Formula  Symmetry  System  Functional  Remark  Result
Al4GaCu7  P-1  -  PET-OMat-S (machine-learned potential)  -  lowest optical phonon at the zone centre (negative if imaginary) 92.07 cm⁻¹
AgCu9  P4/mmm  (110) surface, 5.5 Å film  DFT-HSE06  doubtful  density of states within about 0.2 eV of the Fermi level 0.231 states/eV per atom
CuNi3Y2  P6_3/mmc  (10-10)-oriented surface, t_film = 13.2 Å  DFT-PBEsol  -  density of states within about 0.2 eV of the Fermi level 0.679 states/eV per atom
PtZr2Ge2  P4/mbm  neutral vacancy on the Pt sublattice (V_Pt), 30-atom supercell, elemental reference states  vdW-DF2  doubtful: it includes the strain energy of another functional's geometry  defect formation energy 1.25 eV